{"compound": "Au3In4Sn2", "space_group": "I-4m2", "system": "(100) surface, 9.3 Å film", "method": "HSEsol", "remark": "doubtful: it includes the strain energy of another functional's geometry", "surface energy γ [J/m²]": 0.71}
{"compound": "In1 Sn1 Zr1", "space_group": "Cmcm", "system": "(001) slab, 10.4 Å thin film", "method": "r²SCAN+SOC", "remark": "doubtful: it includes the strain energy of another functional's geometry", "surface energy γ [J/m²]": 1.16}
{"compound": "Ag1 Au1", "space_group": "P3̄m1", "system": "(101̄1) slab, 9.6 Å thin film", "method": "EAM (force field)", "surface energy γ [J/m²]": 1.01}
{"compound": "Pb4 S3 Se2 Sn1", "space_group": "Cm", "system": "(010) slab, 8.4 Å thin film", "method": "r²SCAN+rVV10", "remark": "doubtful: it includes the strain energy of another functional's geometry", "surface energy γ [J/m²]": 0.41}